Calculated properties

At the r2SCAN level, Mg2IrH7 (space group R-3m) shows a ρ of 4.73 g/cm3 and a cohesive energy Ec of 2.87 eV per atom.

At the r2SCAN level, Cs₄SbTe₁₁Zr₆ (space group Pm) shows a ρ of 5.25 g/cm3, a formation energy with respect to competing phases of 37 meV atom⁻¹, a cohesive energy Ec of 4.07 eV per atom and a DOS(EF) of 0.40 per eV per atom.

At the PBE level, příbramite (CuSbSe2) (space group Pnma) shows a ρ of 5.80 g/cm3, a formation energy with respect to competing phases of -2 meV atom⁻¹ and a cohesive energy Ec of 3.07 eV per atom.

According to r2SCAN, HLiO (space group P4/nmm) has a ρ of 1.51 g/cm3, a formation energy with respect to competing phases of -74 meV atom⁻¹ and a cohesive energy Ec of 3.89 eV per atom. Experiment gives it a density of 1.45 g/cm³ (tetragonal) and a cohesive energy of 263.68 kcal/mol (single crystal, 0 K).

At the r2SCAN level, BF₄K (space group I4₁/a) shows a ρ of 2.61 g/cm3, a formation energy with respect to competing phases of 11 meV atom⁻¹ and a cohesive energy Ec of 5.00 eV per atom. Experimentally, BF4K (Pnma) has a density of 2.56 g/cm³.

According to r2SCAN, Pb2MgUO6 (space group P21/c) has a ρ of 9.09 g/cm3, a formation energy with respect to competing phases of 40 meV atom⁻¹ and a cohesive energy Ec of 5.40 eV per atom.

According to r2SCAN, KScTe₃Zn (space group Cmcm) has a ρ of 4.69 g/cm3, a formation energy with respect to competing phases of 8 meV atom⁻¹ and a cohesive energy Ec of 3.37 eV per atom.

According to r2SCAN, CaSnSr (space group Pnma) has a ρ of 3.90 g/cm3, a formation energy with respect to competing phases of -36 meV atom⁻¹ and a cohesive energy Ec of 3.19 eV per atom.

At the r2SCAN level, BaLaNa₃O₄ (space group P2₁/m) shows a ρ of 4.39 g/cm3, a formation energy with respect to competing phases of 67 meV atom⁻¹ and a cohesive energy Ec of 4.57 eV per atom.

According to r2SCAN+rVV10, half-Heusler NiSbTi has a ρ of 7.42 g/cm3, a cohesive energy Ec of 4.77 eV per atom and a DOS(EF) of 0.92 per eV per atom.

According to r2SCAN, Lu₂MgS₄ (space group Fd3̄m) has a ρ of 5.09 g/cm3, a formation energy with respect to competing phases of -13 meV atom⁻¹ and a cohesive energy Ec of 5.32 eV per atom.

According to r2SCAN, Be₃O₄Sr (space group P6̄2c) has a ρ of 3.65 g/cm3, a formation energy with respect to competing phases of -10 meV atom⁻¹ and a cohesive energy Ec of 6.06 eV per atom.